DFT results

rhombohedral LuBO3 in R3 by DFT-r2SCAN => electronic part of the relative permittivity (ε_el) 3.10, lowest zone-centre optical mode frequency 106 cm⁻¹, maximum phonon frequency ω_max at Γ (with NAC) 1398 cm⁻¹